First-principles data

## actinium chromium plutonium oxide (AcCrPuO6) (P-31c)
r2SCAN+U results
mean Bader effective charge Q_B of Cr: 1.90 e
mean Bader effective charge Q_B of Ac: 2.41 e
mean Bader effective charge Q_B of Pu: 2.63 e
mean Bader effective charge Q_B of O: -1.16 e

## rhodium boride (Rh3B) (Imm2)
r²SCAN results
mean Bader effective charge Q_B of Rh: -0.08 e
mean Bader effective charge Q_B of B: 0.25 e

## TaV2B4 (Immm)
r²SCAN results
mean Bader effective charge Q_B of Ta: 1.58 e
mean Bader effective charge Q_B of V: 1.11 e
mean Bader effective charge Q_B of B: -0.95 e

## La4Ni3Au intermetallic (Pmm2)
r²SCAN results
mean Bader effective charge Q_B of La: 1.22 e
mean Bader effective charge Q_B of Ni: -1.13 e
mean Bader effective charge Q_B of Au: -1.50 e

## Ba2Zn15In2 intermetallic (R-3m)
r²SCAN results
mean Bader effective charge Q_B of Ba: 1.10 e
mean Bader effective charge Q_B of Zn: -0.14 e
mean Bader effective charge Q_B of In: -0.08 e

## ZrPd2Au2 intermetallic (C2/m)
r²SCAN results
mean Bader effective charge Q_B of Zr: 1.85 e
mean Bader effective charge Q_B of Pd: -0.38 e
mean Bader effective charge Q_B of Au: -0.55 e

## Cs2Pd2ThTe4 (C2/m)
r2SCAN+rVV10 results
mean Bader effective charge Q_B of Cs: 0.74 e
mean Bader effective charge Q_B of Pd: -0.21 e
mean Bader effective charge Q_B of Th: 2.00 e
mean Bader effective charge Q_B of Te: -0.77 e

## CuLu2O14S2Te2 (P-1)
r2SCAN+U results
mean Bader effective charge Q_B of Lu: 2.32 e
mean Bader effective charge Q_B of Cu: 1.28 e
mean Bader effective charge Q_B of Te: 2.43 e
mean Bader effective charge Q_B of S: 4.11 e
mean Bader effective charge Q_B of O: -1.36 e